full-Heusler Ru<sub>2</sub>VSi by r2SCAN meta-GGA -> ΔH<sub>f</sub> -0.63 eV per atom